## bixbyite In$_{2}$O$_{3}$, pair made of titanium replacing indium and a vacancy on the indium sublattice, charge -2, on the In site with 6 O at 2.18 Å and the In site with 6 O at 2.13 to 2.23 Å, atom: O with 1 Ti at 1.93 Å and 2 In at 2.09 to 2.12 Å, 1.9 Å from the defect
HSE06 ΔSCF on r2SCAN geometries results
remark: such values missed their lab check
core-level O 1s binding-energy shift (relative to the perfect crystal): -1.07 eV

## non-crystalline In–Ga–Zn oxide with [In]:[Ga]:[Zn] = 2:1:3, O atom (of a hydroxyl; neighbours Zn at 2.07 Å (which has 4 O), In at 2.18 Å (6 O), In at 2.38 Å (5 O); H at 0.972 Å; 0.97 Å from the defect) at interstitial H (charge -1; as a hydroxyl; nearest metals Zn at 2.5 Å, In at 2.5 Å, Zn at 2.5 Å, Zn at 2.6 Å and In at 2.7 Å)
r2SCAN ΔSCF results
remark: a learned potential made the glass; it may ionize in a larger cell; metals trap two of the electrons, and in HSE06 such forms are almost never as stable as charge +1; without the cell's charged background, about 0.2 eV higher per unit of positive charge
core-level O 1s binding-energy shift (relative to its element's mean in the defect-free film): 1.41 eV

## amorphous Al$_{2}$O$_{3}$ film on amorphous In$_{3}$GaZn$_{2}$O$_{8}$, O atom (bonded to 2 Ga at 1.81 to 1.86 Å and 1 Zn at 1.96 Å; 4.5 Å from the defect's centre; 2.3 Å into the amorphous In3GaZn2O8 from the interface) at an O vacancy with added NH (charge 0; 1.1 Å into the amorphous In3GaZn2O8 from the interface) in a stack
PBEsol ΔSCF on HSE06 geometries results
remark: atoms' shifts narrowly missed their lab check; one small model of the interface
core-level O 1s binding-energy shift (relative to the mean line inside the amorphous In3GaZn2O8 without the defect): 0.35 eV
initial-state part of the O 1s shift (relative to the mean line inside the amorphous In3GaZn2O8 without the defect): -0.08 eV
final-state (screening) part of the O 1s shift (relative to the mean line inside the amorphous In3GaZn2O8 without the defect): 0.43 eV

## HfO$_{2}$/SiO$_{2}$ on (001) Si$_{0.5}$Ge$_{0.5}$ coherently strained to silicon, O atom (bonded to 1 Si at 1.59 Å and 1 Hf at 2.01 Å with an angle of 160°; 0.1 Å into the amorphous HfO2 from the SiO2/HfO2 interface nearest the channel's lower face) in a stack
PBEsol ΔSCF on HSE06 geometries results
remark: atoms' shifts narrowly missed their lab check; one small model of the interface; the alloy is an ordered stand-in; includes this model's interface dipole
core-level O 1s binding-energy shift (relative to the mean line inside the amorphous SiO2 on the channel's upper face): -1.02 eV
initial-state part of the O 1s shift (relative to the mean line inside the amorphous SiO2 on the channel's upper face): -0.43 eV
final-state (screening) part of the O 1s shift (relative to the mean line inside the amorphous SiO2 on the channel's upper face): -0.59 eV

## bare Si0.5Ge0.5(100), with buckled dimers (p(2×2)), O atom (bonded to H and C, and to Si of the surface) of intact adsorbed iPrOH, coverage 0.82 per nm²
PBEsol ΔSCF on r2SCAN+rVV10 geometries results
remark: not checked against measurements; one random arrangement of the alloy
core-level O 1s binding-energy shift (relative to O bonded to H and C in gaseous iPrOH): 0.65 eV

## monoclinic HfO$_{2}$, pair made of magnesium replacing hafnium and tantalum replacing hafnium, charge -1, atom: O with 1 Ta at 1.99 Å, 1 Hf at 2.03 Å and 1 Mg at 2.04 Å, 2.0 Å from the defect
r2SCAN ΔSCF results
remark: such values missed their lab check
core-level O 1s binding-energy shift (relative to the same site in the perfect crystal): -0.29 eV
core-level O 1s binding-energy shift (relative to the mean over O's sites in the perfect crystal): -0.53 eV
initial-state part of the O 1s shift (relative to the same site in the perfect crystal): -0.25 eV
final-state (screening) part of the O 1s shift (relative to the same site in the perfect crystal): -0.04 eV

## fluorinated anatase TiO$_{2}$(101) slab with F densities of 5.2 nm⁻² (terminal) and 5.2 nm⁻² (bridging), O atom (in Cl2MoO2; bonded to Mo, and to 2 Ti of the surface) of reacted MoO2Cl2 (turned into Cl2FMoO2 (with F from the slab, on F and Ti)), adsorption density 0.86 nm⁻²
HSE06 ΔSCF on r2SCAN+rVV10 geometries results
remark: not checked against measurements; other products may be lower
core-level O 1s binding-energy shift (relative to O bonded to Mo in gaseous MoO2Cl2): -0.79 eV

## hydroxylated hexagonal La2O3(0001), with 10.0 OH per nm², O atom (bonded to H and C, and to La of the surface; donating an H bond to O) of intact adsorbed hexafluoroacetylacetone (enol), coverage 0.83 per nm²
HSE06 ΔSCF on r2SCAN+rVV10 geometries results
remark: its lab check passed, but had no case like this; one of several forms of this termination; the surface is metastable, as it has a lower form; the substrate's O line converged slowly; a bond of the surface opens; a little less sure, as it converged slowly
core-level O 1s binding-energy shift (relative to the substrate's own line): 4.24 eV